Simulation summary

Calculations on the ligand transfer F* + SiHCl(CH3)2 → Cl* + SiHF(CH3)2, which hands Cl to a top Hf atom (originally bonded to 6 F) on HfF4(100) (1.52 nm² cell) with r2SCAN+rVV10 yield a chlorine-hafnium distance in the transition-state geometry, for the bond that forms of 2.47 angstrom, a silicon-fluorine distance in the transition-state geometry, for the bond that forms of 2.08 angstrom, an interatomic Si-Cl distance in the activated complex (bond cleaved by the reaction) of 2.54 angstrom, an interatomic F-Hf distance in the activated complex (bond cleaved by the reaction) of 2.03 angstrom and a lower-bound estimate of the imaginary harmonic frequency at the transition state of 201 cm-1.